DFT results

[PET-OMAD-S (machine-learned potential)] Nb2Zr4B3C in C2, No. 5: G_VRH = 70.22 GPa, Hill Young's modulus E_H = 181.8 GPa, ν (Hill average) = 0.294, longitudinal wave speed c_L in a polycrystal = 6.122 km/s, aggregate shear-wave velocity V_S = 3.305 km/s, elastic Debye temperature θ_D = 441.7 K
[r²SCAN] cesium gold manganese telluride CsAuMnTe2 in Cmme, No. 67 (remark: not the ground state): mean atomic volume = 35.6 Å³ per atom
[HSEsol] magnesium bismuth oxide Mg2Bi2O7 in C2/m, No. 12: calculated electronic band gap = 2.21 eV
[TM] iron cobalt palladium nitride FeCo2PdN in P4/mmm, No. 123: density of electronic states g(E) within roughly 0.2 eV on either side of the Fermi level = 0.642 states/eV per atom, DOS spin polarization near E_F = -64.17 %, largest on-site spin moment = 2.774 Bohr magnetons
[PBEsol] Ca2Au3Ga intermetallic in Cm, No. 8 (remark: without LO-TO splitting): highest-frequency Γ mode without LO–TO splitting = 209 cm^-1
[HSE06] PtCu3Ag2 intermetallic in P-3m1, No. 164: C33 = 195.5 GPa, C44 = 34.72 GPa, ν (Hill average) = 0.333, longitudinal wave speed c_L in a polycrystal = 4.106 km/s, aggregate shear-wave velocity V_S = 2.057 km/s, elastic Debye temperature θ_D = 281.4 K
[r2SCAN-L] Ag8CuNi in Cmmm: calculated electronic band gap = 0.00 eV
[HSE06] tungsten molybdenum oxide WMoO6 in R3m, No. 160, +2% [0001] uniaxial strain, lateral dimensions fixed: calculated lowest direct band-gap energy E_dir = 3.602 eV, E(ε) − E(0) = 3.409 meV per atom, applied uniaxial stress (σ > 0 for tension) = 3.813 GPa
[LDA] lithium rhodium oxide Li3RhO4 in Cmmm, No. 65 (remark: not the ground state): net magnetic moment μ = 0.20 μB per atom
[PBEsol] silver aluminum tin sulfide AgAlSnS4 in I-4, No. 82, (001) in-plane biaxial strain of +1.6%: E(ε) − E(0) = 1.147 meV per atom, half-trace of the in-plane stress tensor (compression negative) = 0.491 GPa
[PBEsol] Ag2ZnSnS3Se in Cm, No. 8: mean atomic volume = 23.0 Å³ per atom
[r²SCAN] NaLaSe2 in P-3m1: hole conductivity effective mass (directional harmonic mean) = 0.652 mₑ
[r²SCAN] ZrAuCu4 intermetallic in F-43m, No. 216, (111) in-plane biaxial strain of -1.6% (remark: without LO-TO splitting): highest-frequency Γ mode without LO–TO splitting = 343 cm^-1
[r²SCAN] potassium tantalum niobium oxide K2TaNbO6 in R3, No. 146: ε(0) = 10.6; vs expt.: KTa0.50Nb0.50O3 (alloy): static permittivity = 290 (at 12.5 GHz, 350 nm film on R-plane sapphire, resonant cavity)
[r²SCAN] In5N4P in R3m, No. 160, -2.25% axial strain in the [0001] direction (remark: without LO-TO splitting): highest-frequency Γ mode without LO–TO splitting = 579 cm^-1
[r²SCAN] SnSi3 in R-3m, +1.5% biaxial strain in the (0001) plane: lowest zone-center optical phonon frequency (negative if imaginary) = 52.81 cm^-1
[HSE06] CdPbGeO4 in Pmc2_1, No. 26: formation enthalpy = -0.85 eV/atom
[HSE06] hafnium titanium rhodium arsenide HfTi3Rh4As4 in P-43m, No. 215: theoretical density = 8.432 g/cm³, nearest-neighbor distance averaged over all atoms = 2.530 Å, cell length a = 5.882 Å, avg. distance from Ti to its 4 NNs = 2.531 Å, avg. distance from Hf to its 4 NNs = 2.597 Å
[HSE06] LiBrF2 in R-3m, No. 166: mean atomic volume = 15.3 Å³ per atom
[PBEsol] MgZrZn6 intermetallic in P4/mmm, No. 123: density of electronic states g(E) within roughly 0.2 eV on either side of the Fermi level = 0.536 states/eV per atom
[r²SCAN] iridium palladium germanide IrPdGe4 in P4/mmm, No. 123, constrained to the IrNiGe4 lattice (remark: without LO-TO splitting): highest-frequency Γ mode without LO–TO splitting = 250 cm^-1
[PBEsol] calcium bromide CaBr4 in P-1, No. 2: mean atomic volume = 30.7 Å³ per atom
[SOGGA] strontium magnesium antimonide SrMgSb in I4/mmm, No. 139, at p = 2 GPa: mean atomic volume = 27.4 Å³ per atom
[r2SCAN+SOC] tantalum niobium nitride Ta4NbN5 in P-6m2, No. 187: density of electronic states g(E) within roughly 0.2 eV on either side of the Fermi level = 0.028 states/eV per atom